DFT results

At the HSE06 + Boltzmann transport with a constant relaxation time level, La7Rh3 (P63mc) (r2SCAN structure) (remark: the same calculation in r2SCAN missed its lab check on Hall coefficients for a constant mean free path) shows an initial slope dρ_H/dB of the ordinary Hall resistivity for B ∥ a at 295 K (negative if electron-like) of 5.49 ×10⁻¹⁰ m³/C, a 295 K low-field ordinary Hall coefficient (B along c, electrons negative, holes positive) of 16.7 ×10⁻¹⁰ m³/C and a directionally averaged low-field Hall coefficient R_0 at T = 295 K of 9.23 ×10⁻¹⁰ m³/C.
At the r²SCAN level, a Zn atom (neighbours O at 1.94, 1.97, 1.99, 2.18 and 2.34 Å; nearest metal In at 3.12 Å) in amorphous 4:1:1 indium-gallium-zinc oxide (defect-free, quenched sample 4) (remark: not checked against measurements; a learned potential made the glass) shows an initial-state ΔBE(Zn 1s) vs. the Zn mean in the defect-free film of -0.24 eV.